Compound, Symmetry, Functional, E_form [eV atom⁻¹]
Ta3Ga2N2, P-6m2, DFT (r2SCAN), -0.77
hexagonal Mg₄Zn₃O₇, "P6₃, hexagonal", DFT (r2SCAN), -2.34